Ba replacing Al at the 180° (10-10) DW in wurtzite-phase AlN, the zigzag inversion boundary IDB*, charge -1, one defect per 93 Å² of wall | r2SCAN+rVV10 | d_min(Ba) at the lowest-energy domain-wall site 2.39 Å | net atomic charge of Ba from Bader analysis, most stable site at the DW 1.26 e | d_min(Ba) in the preferred domain 2.38 Å | q_Bader(Ba) in the preferred domain 1.26 e